Simulation summary

crystalline Nb3TaC4–a-HfSiO4 interface, interfacial oxygen 7 nm⁻²
functional: r²SCAN
remark: a learned potential made the glass
Φm,vac (separated metal slab): 5.111 eV

crystalline Nb3Ni on amorphous HfO2 with 4.5 O/nm² between them
functional: r²SCAN
remark: a learned potential made the glass
Φm,vac (separated metal slab): 4.619 eV
unrelaxed Wad: 3.361 J/m^2

crystalline Ti3MoN4–a-HfO2 interface, interfacial oxygen 4.5 nm⁻²
functional: r²SCAN
remark: a learned potential made the glass
Φm,vac (separated metal slab): 6.268 eV

crystalline V3ScN4–a-Al2O3 interface
functional: r²SCAN
remark: a learned potential made the glass
Φm,vac (separated metal slab): 2.925 eV
unrelaxed Wad: 1.319 J/m^2

largely disordered CrHf–a-Al2O3 interface, interfacial oxygen 4.5 nm⁻²
functional: r²SCAN
remark: a learned potential made the glass
Φm,vac (separated metal slab): 3.965 eV

Zn3Tl–a-ZrO2 interface
functional: r²SCAN
remark: a learned potential made the glass
Φm,vac (separated metal slab): 3.909 eV
unrelaxed Wad: 0.492 J/m^2

crystalline Ti3W on amorphous HfSiO4 with 2 O/nm² between them
functional: r²SCAN
remark: a learned potential made the glass
Φm,vac (separated metal slab): 4.152 eV
unrelaxed Wad: 2.544 J/m^2

Lu3Nb–a-HfO2 interface
functional: r²SCAN
remark: a learned potential made the glass
Φm,vac (separated metal slab): 3.103 eV
unrelaxed Wad: 4.031 J/m^2

crystalline Mo3Tc–a-ZrO2 interface, interfacial oxygen 7 nm⁻²
functional: r²SCAN
remark: a learned potential made the glass
Φm,vac (separated metal slab): 5.500 eV
unrelaxed Wad: 2.510 J/m^2

crystalline Hf3WN4–a-ZrO2 interface, interfacial oxygen 2 nm⁻²
functional: r²SCAN
remark: a learned potential made the glass
Φm,vac (separated metal slab): 4.920 eV
unrelaxed Wad: 4.919 J/m^2

crystalline W3Mo–a-Al2O3 interface, interfacial oxygen 2 nm⁻²
functional: r²SCAN
remark: a learned potential made the glass
Φm,vac (separated metal slab): 4.837 eV
unrelaxed Wad: 1.862 J/m^2

crystalline HfW–a-Al2O3 interface, interfacial oxygen 7 nm⁻²
functional: r²SCAN
remark: a learned potential made the glass
Φm,vac (separated metal slab): 4.106 eV
unrelaxed Wad: 2.796 J/m^2

Ni3Be–a-HfSiO4 interface
functional: r²SCAN
remark: a learned potential made the glass
Φm,vac (separated metal slab): 4.409 eV
unrelaxed Wad: 1.359 J/m^2

Cr3Ru–a-HfO2 interface
functional: r²SCAN
remark: a learned potential made the glass
Φm,vac (separated metal slab): 4.162 eV
unrelaxed Wad: 2.801 J/m^2

Al3Ti on amorphous HfO2
functional: r²SCAN
remark: a learned potential made the glass
Φm,vac (separated metal slab): 4.070 eV
unrelaxed Wad: 2.187 J/m^2

crystalline Nb3Ti–a-ZrO2 interface, interfacial oxygen 7 nm⁻²
functional: r²SCAN
remark: a learned potential made the glass
Φm,vac (separated metal slab): 4.700 eV
unrelaxed Wad: 2.697 J/m^2

crystalline Ni3Os on amorphous ZrO2
functional: r²SCAN
remark: a learned potential made the glass
Φm,vac (separated metal slab): 5.134 eV
unrelaxed Wad: 1.696 J/m^2

AuPb–a-HfSiO4 interface
functional: r²SCAN
remark: a learned potential made the glass
Φm,vac (separated metal slab): 3.811 eV
unrelaxed Wad: 0.257 J/m^2

crystalline Hf3TaC4–a-HfO2 interface, interfacial oxygen 7 nm⁻²
functional: r²SCAN
remark: a learned potential made the glass
Φm,vac (separated metal slab): 5.085 eV

MoSn–a-ZrO2 interface
functional: r²SCAN
remark: a learned potential made the glass
Φm,vac (separated metal slab): 4.403 eV
unrelaxed Wad: 0.438 J/m^2

crystalline IrRe–a-HfO2 interface
functional: r²SCAN
remark: a learned potential made the glass
Φm,vac (separated metal slab): 5.264 eV
unrelaxed Wad: 1.848 J/m^2

largely disordered Ti3Sr–a-Al2O3 interface, interfacial oxygen 4.5 nm⁻²
functional: r²SCAN
remark: a learned potential made the glass
Φm,vac (separated metal slab): 2.846 eV

crystalline Nb–a-HfO2 interface
functional: r²SCAN
remark: a learned potential made the glass
Φm,vac (separated metal slab): 4.463 eV
unrelaxed Wad: 2.729 J/m^2

crystalline HfScN2–a-HfSiO4 interface, interfacial oxygen 4.5 nm⁻²
functional: r²SCAN
remark: a learned potential made the glass
Φm,vac (separated metal slab): 4.595 eV

crystalline W–a-ZrO2 interface, interfacial oxygen 4.5 nm⁻²
functional: r²SCAN
remark: a learned potential made the glass
Φm,vac (separated metal slab): 5.726 eV
unrelaxed Wad: 4.454 J/m^2

Mo3W–a-ZrO2 interface
functional: r²SCAN
remark: a learned potential made the glass
Φm,vac (separated metal slab): 4.094 eV
unrelaxed Wad: 3.002 J/m^2

crystalline PtRe–a-HfO2 interface, interfacial oxygen 7 nm⁻²
functional: r²SCAN
remark: a learned potential made the glass
Φm,vac (separated metal slab): 6.417 eV
unrelaxed Wad: 2.177 J/m^2

NiPt–a-Al2O3 interface
functional: r²SCAN
remark: a learned potential made the glass
Φm,vac (separated metal slab): 4.752 eV
unrelaxed Wad: 1.580 J/m^2

PbW–a-ZrO2 interface
functional: r²SCAN
remark: a learned potential made the glass
Φm,vac (separated metal slab): 3.982 eV
unrelaxed Wad: 0.225 J/m^2

largely disordered Be3Nb–a-HfO2 interface, interfacial oxygen 2 nm⁻²
functional: r²SCAN
remark: a learned potential made the glass
Φm,vac (separated metal slab): 4.185 eV
unrelaxed Wad: 3.196 J/m^2

HfPt–a-HfO2 interface
functional: r²SCAN
remark: a learned potential made the glass
Φm,vac (separated metal slab): 3.677 eV
unrelaxed Wad: 3.351 J/m^2

crystalline Au3Mo–a-HfO2 interface, interfacial oxygen 2 nm⁻²
functional: r²SCAN
remark: a learned potential made the glass
Φm,vac (separated metal slab): 5.358 eV
unrelaxed Wad: 2.006 J/m^2